PBEsol gives V substituting for Cu in 3R beta-CuCNS (R3m) (6.25% V) a net spin magnetic moment per cell of 4 μ_B and a largest local magnetic moment (spin contribution) of 2.153 μ_B.

r2SCAN predicts that Zn3Ni2Rh (P4/mmm) has a lattice constant a of 2.923 Å, a lattice parameter c of 8.534 Å, a ρ_calc of 9.483 g/cm^3, an average nearest-neighbor distance of 2.495 Å and a minimum distance between any two atoms of 2.473 Å.

MACE-MPA-0 (machine-learned potential) predicts that MgAl2SnO6 (R3) has a G_VRH of 94.87 GPa, a Hill Young's modulus E_H of 241.6 GPa, a C11 of 336.2 GPa, a C12 of 136.8 GPa, a C13 of 87.43 GPa and a C33 of 311.2 GPa.

r2SCAN+SOC gives HfTiN2 (P63/mmc) a mean density of states in a window of roughly ±0.4 eV centred on E_F of 0.114 states/eV per atom.

HSE06 gives the (010) surface of CaCoTeO5 (C2/c) (9.2 Å film) a calculated band gap of 2.64 eV.

r2SCAN predicts that the Ti4C2SbP(11-20) surface (P-6m2) (7.9 Å film) has an average nearest-neighbor distance of 2.204 Å, a slab thickness d between the centres of the outermost atoms of 7.569 Å and a minimum distance between any two atoms of 1.998 Å.

LDA predicts that the AlAg6(101) surface (I4/mmm) (8.7 Å film) (remark: doubtful: it includes the strain energy of another functional's geometry) has a specific surface energy of 1.31 J/m².

HSE06 gives RbKC2O2 (Cmcm) a V/N of 17.9 Å³/atom.

r2SCAN0 gives RbNaPb2As2 (Cm) a V/N of 31.5 Å³/atom.

HSE06 gives the NiPt3La3(100) surface (Imm2) (10.1 Å film) (remark: doubtful: it includes the strain energy of another functional's geometry) a specific surface energy of 1.12 J/m².

PBEsol+D3(BJ) predicts that Ga8PAs4Sb3 (Cm) has a calculated E_LUMO − E_HOMO of 0.048 eV.

r2SCAN+D3(BJ)-ATM gives a neutral phosphorus vacancy in a sheet of ZnPS3 (30-atom cell) a calculated largest gap near E_F of 1.125 eV and a calculated E_LUMO − E_HOMO of 0.694 eV.